At the DFT (PBEsol) level, Sb 3-atom cluster on dimerized Si(100)-(2×1) carrying a single H on every dimer atom (no reaction with the surface) (remark: the same calculation in r2SCAN+rVV10 missed its lab check; rests on an intact structure that is metastable against reacting with the surface; the flat form isn't level) shows an energy change on going from the flat-lying to the heaped or upright form of -0.11 eV.
At the DFT (PBEsol) level, a 5-atom antimony cluster supported on bare β-Si$_3$N$_4$(0001) (no reaction with the surface) (remark: the same calculation in r2SCAN+rVV10 missed its lab check; the surface is metastable, as it has a lower form) shows an energy change on going from the flat-lying to the heaped or upright form of 0.84 eV.